DFT results

Within LAK on r2SCAN geometries, a Zn atom (bonded to 4 O; 3.16 Å from the defect) at an O vacancy (charge +2; the missing O was bonded to 1 Ga and 2 Zn; nearest metals Zn at 2.3 Å, Ga at 2.3 Å, Ga at 3.0 Å, Zn at 3.2 Å and Ga at 3.8 Å) in low-density amorphous InGaZnO4 (5.53 g/cm³) (remark: such values missed their lab check; a learned potential made the glass; includes a lasting rearrangement of the glass) is found to have a ⁶⁷Zn quadrupolar coupling constant C_Q of 34.6 MHz.